When Ru3NiAl4 (Cmmm) (uniaxial strain ε = +1.6% along [001]) is calculated with DFT-HSE06, the calculated bandgap energy is 0.00 eV.